First-principles data

At the HSE06 level, the Pd-Ag compound PdAg5 [#65] ((100) biaxial strain, ε = +0.8%) (remark: without LO-TO splitting) shows a highest optical phonon frequency at Γ of 161 cm-1.